Simulation summary

Within HSE06, a Si dangling bond (backed by three Si, a centre of the Pb family) near the interface of SiO2 on Si0.75Ge0.25(110) pseudomorphic to Si (z = 1.0 Å into Si0.75Ge0.25, with z = 0 at interface 1) (remark: one site in one model; shallow levels aren't counted) is found to have a stable charge state q at E_F = E_V (Si0.75Ge0.25) of 0.00 e and a most stable defect charge when the Fermi energy is at the bottom of the Si0.75Ge0.25 conduction band of -1 e.